DFT results

* Zn3Pb2SiCl18, sheet: PET-MAD-S 1.6+D3(BJ) (machine-learned potential) (remark: doubtful: the cell and its end members may not have kept one structure) mixing energy relative to isostructural ZnPbCl₆ and ZnSiCl₆ sheets 0.815 meV/atom